Calculations on O-doped Σ3 (112)[11̄0] symmetric tilt grain boundary in bcc Mo (solute coverage of one atom per 0.73 nm²) with r2SCAN meta-GGA (remark: only its sign was checked against measurements) yield a Rice-Wang change in the work of separation per solute atom (negative if embrittling) (solute left where the cleavage finds it) of -2.49 eV and a change in the work of separation per area (solute left where the cleavage finds it) of -0.55 J/m².
With RPBE, we obtain for TiSi₂ (Strukturbericht C54), (011) twin boundary, S on Si site (A = 1.13 nm² per solute, unit cell set with c > b > a) (remark: not checked against measurements) a Rice-Wang change in the work of separation per solute atom (negative if embrittling) (solute left where the cleavage finds it) of -1.72 eV.
With GGA-PBEsol, we obtain for Mo at the hcp Ru (213̄1) twin grain boundary (solute coverage of one atom per 0.93 nm²) (remark: only its sign in r2SCAN was checked against measurements) a Rice-Wang change in the work of separation per solute atom (negative if embrittling) (solute at its most stable site on either fracture surface) of -0.03 eV.
With GGA-PBEsol, we obtain for NiAl (CsCl prototype), Σ5 (310)[001] symmetric tilt GB, Zn on Ni site (solute coverage of one atom per 0.78 nm²) (remark: not checked against measurements) a Rice-Wang change in the work of separation per solute atom (negative if embrittling) (solute at its most stable site on either fracture surface) of -1.10 eV.
With GGA-PBEsol, we obtain for P replacing Si at the Σ11 (113)[11̄0] STGB in fluorite-structure CoSi₂ (solute coverage of one atom per 0.94 nm²) (remark: not checked against measurements; the fracture surfaces are metastable) a Rice-Wang change in the work of separation per solute atom (negative if embrittling) (solute left where the cleavage finds it) of -0.31 eV.
With GGA-PBEsol, we obtain for chlorine on Mo sites in the tetragonal MoSi₂(110) / Ti-terminated TiN(111) coincidence interface (A = 0.71 nm² per solute, coincidence lattice of 4:9 surface meshes, azimuthal rotation 0.1°, TiN strained by 0.9% and 0.6%) (remark: the same calculation in r2SCAN missed its lab check; an idealized interface, with no sites tried inside the TiN; the conductor would break within itself first) a Rice-Wang change in the work of separation per solute atom (negative if embrittling) (solute on the TiN fracture surface) of -4.99 eV.
Calculations on S substituting for Ti at the coincidence interface of C54 TiSi2(001) with Ti-terminated TiN(111) (one solute per 1.38 nm² of interface, 7:19 surface-cell match, rotation angle 4.2°, TiN under -3.1% and -3.6% in-plane strain, a shortest, c longest) with RPBE (remark: the same calculation in r2SCAN missed its lab check; an idealized interface, with no sites tried inside the TiN; the host has moments that may be an artifact; the interface was relaxed in a higher electronic state; the conductor would break within itself first) yield a Rice-Wang change in the work of separation per solute atom (negative if embrittling) (solute on the TiN fracture surface) of -3.08 eV.
Calculations on interstitial C at the coincidence interface of Pnma NiSi(010) with two sheets of graphene (1 solute per 1.13 nm², 4:21 surface-cell coincidence, twist 12.6°, graphene strain 2.4% and 1%) with RPBE+D4 (remark: the same calculation in r2SCAN missed its lab check; an idealized interface, with no sites tried inside the graphene) yield a Rice-Wang change in the work of separation per solute atom (negative if embrittling) (solute on the NiSi fracture surface) of -0.01 eV.
Calculations on interstitial C at the (112)[1-10] symmetric tilt grain boundary in C11b WSi2 (one solute atom per 0.82 nm²) with RPBE (remark: not checked against measurements) yield a Rice-Wang change in the work of separation per solute atom (negative if embrittling) (solute at its most stable site on either fracture surface) of -0.99 eV.
Calculations on N at the Σ9 (221)[1-10] symmetric tilt grain boundary in fcc Rh (one solute atom per 0.87 nm²) with GGA-PBEsol (remark: only its sign in r2SCAN was checked against measurements) yield a Rice-Wang change in the work of separation per solute atom (negative if embrittling) (solute at its most stable site on either fracture surface) of -1.03 eV.
Calculations on Mn at the Σ9 (221)[1-10] symmetric tilt grain boundary in fcc Cu (one solute atom per 0.77 nm²) with GGA-PBEsol (remark: only its sign in r2SCAN was checked against measurements) yield a Rice-Wang change in the work of separation per solute atom (negative if embrittling) (solute at its most stable site on either fracture surface) of 0.08 eV.
Calculations on H at the coincidence interface of Al(111) with Al2-terminated α-Al2O3(0001) (A = 0.83 nm² per solute, coincidence lattice of 3:1 surface meshes, azimuthal rotation 30°, Al₂O₃ strained by 2.8% and 2.8%) with r2SCAN meta-GGA (remark: this method missed its lab check; an idealized interface, with no sites tried inside the Al2O3; the interface's composition is only metastable; the fracture surfaces are metastable; may not be fully relaxed; the host has moments that may be an artifact; the conductor would break within itself first) yield a Rice-Wang change in the work of separation per solute atom (negative if embrittling) (solute on the Al fracture surface) of 0.16 eV and a change in the work of separation per area (solute on the Al fracture surface) of 0.03 J/m².
With GGA-PBEsol, we obtain for B substituting for Si at the coincidence interface of Si-terminated CoSi2(111) with Si-terminated 3C-SiC(111) (one solute atom per 1.10 nm², matched at 9:13 surface cells, rotated by 13.9°, SiC strained by 1.5% and 1.5%) (remark: the same calculation in r2SCAN missed its lab check; an idealized interface, with no sites tried inside the SiC) a Rice-Wang change in the work of separation per solute atom (negative if embrittling) (solute on the CoSi2 fracture surface) of -0.01 eV.
With r2SCAN meta-GGA, we obtain for solute H at the coherent Ir(111)/Ru(0001) heterointerface (area per solute 0.77 nm², surface cell ratio 1:1, relative rotation 0°, residual Ru strain 0.5% / 0.5%) (remark: this method missed its lab check; an idealized interface, with no sites tried inside the Ru; the conductor would break within itself first) a Rice-Wang change in the work of separation per solute atom (negative if embrittling) (solute on the Ru fracture surface) of -1.37 eV and a change in the work of separation per area (solute on the Ru fracture surface) of -0.29 J/m².
With GGA-PBEsol, we obtain for manganese substituted for silicon at the (110) twin boundary in MnP-structured NiSi (solute coverage of one atom per 0.68 nm²) (remark: not checked against measurements; the fracture surfaces are metastable) a Rice-Wang change in the work of separation per solute atom (negative if embrittling) (solute left where the cleavage finds it) of 0.31 eV.
With RPBE, we obtain for O at the Ru(0001)/β-Si₃N₄(0001) coincidence interface (A = 1.58 nm² per solute, coincidence lattice of 25:3 surface meshes, azimuthal rotation 30°, Si₃N₄ strained by 2.6% and 2.6%) (remark: the same calculation in r2SCAN missed its lab check; an idealized interface, with no sites tried inside the Si3N4) a Rice-Wang change in the work of separation per solute atom (negative if embrittling) (solute on the Ru fracture surface) of -1.08 eV.
Calculations on θ-CuAl₂ (101)[010] STGB with interstitial O (solute coverage of one atom per 0.92 nm²) with RPBE (remark: not checked against measurements; a lower structure of the clean boundary exists) yield a Rice-Wang change in the work of separation per solute atom (negative if embrittling) (solute at its most stable site on either fracture surface) of 0.24 eV.